aqueous Ge–O cleavage reaction between F⁻ and Ge(OH)3-OSiH3 (a molecular model of the oxide of SiGe), 3 extra explicit H2O, [etchant] = 1 M, associative pathway / ωB97M-V/SMD//B3LYP-D4 (remark: this method missed its lab check) / reactant complex (RC) electronic energy relative to infinitely separated reactants: -62.2 kJ/mol / electronic energy of the first saddle point (Ge–F bond formation) measured from the separated reactants: -57.3 kJ/mol / electronic energy of the adduct intermediate relative to the separated reactants: -81.2 kJ/mol / electronic energy of the second transition state (Ge–O bond breaking) with respect to the isolated reactants: -23.8 kJ/mol / electronic energy change from the isolated reactants to the product complex: -68.5 kJ/mol
the gas-phase dissociative electron attachment e⁻ + BiH → Bi⁻ + H / ωB97M-V//ωB97X-D3(BJ) (remark: not checked against measurements) / 0 K thermochemical threshold energy: 1.10 eV
2H-MoTe2 (P63/mmc, hexagonal), Y at the Mo position / r2SCAN+rVV10 with HSE06 band edges (remark: a charge may not be stable; this method missed its lab check) / lowest stable charge state: -3 e
monoclinic P21/c ZrO2 with 6.25% cation-site Ga doping and 1.56% of O sites vacant for charge compensation, epitaxially strained to the (111) plane of the polar phase at +3% biaxial strain, in its own lowest-energy orientation, single Zr30Ga2O63 SQS / DFT-r2SCAN (remark: not checked against measurements) / smallest pseudocubic lattice constant: 5.011 Å / intermediate edge length of the pseudocubic cell: 5.188 Å / largest pseudocubic lattice parameter: 5.335 Å
a-HfO2 (6.7 OH/nm²), reaction Hf(NMe2)4 → HfC8H24N4(H)* (in which the surface's O-H bond parts, with what it took from the surface in brackets; Hf(NMe2)4 = tetrakis(dimethylamido)hafnium) at a full inhibitor layer of pivalic acid (bound by tBuCOOH + OH* → C5H9O2* + H2O; 3.3 per nm²), cell footprint 1.19 nm² / rev-vdW-DF2//r2SCAN+rVV10 (remark: not checked against measurements; a product has no bond to the surface, and might desorb; one patch of a glass that a learned potential made) / final-state energy with products adsorbed, relative to reactants at infinite separation: 0.68 eV
amorphous InGaZnO4 (cooled at 3 K/ps), O atom (bonded to 1 In, 1 Ga and 2 Zn at 1.83 to 2.17 Å), defect-free, quenched sample 2 / DFT-r2SCAN (remark: such values missed their lab check; a learned potential made the glass) / nuclear quadrupole coupling constant C_Q of ¹⁷O: 3.28 MHz / quadrupolar asymmetry parameter ηQ: 0.65
O dangling bond (backed by one Si) near the interface of SiO2 on Si0.75Ge0.25(001) strained to Si, 5.3 Å into the amorphous SiO2 from interface 1, total charge 0, reaction: O-H + H′2 → O-H′ + HH′ / DFT-r2SCAN (remark: one path at one site in one model; the reactants have a lower arrangement; the same calculation in HSE06 missed its lab check) / energy of the initial state with respect to a lone neutral passivated site and a free H2 molecule: 0.14 eV
hydroxylated α-Al2O3 (0001) facet with bridge-bonded OH at a surface concentration of 15.3/nm², C atom (in C4H13N2Si; bonded to 3 H and N; one of 4 alike) of the adsorbed product of the step O-H* + SiH(NMe2)3 → O-SiH(NMe2)2* + HNMe2, θ = 0.73 nm⁻² / r2SCAN on r2SCAN+rVV10 geometries (remark: the product may have lower forms) / ground-state Bader charge of C: 0.34 e / final-state partial charge on C from Bader analysis, including the charge of the core hole: -0.76 e / increase in the adsorbate's Bader electron population with the core hole (an overestimate of the charge transfer): 0.10 / full span of initial-state C 1s XPS shifts within the set of like atoms (highest − lowest): 0.14 eV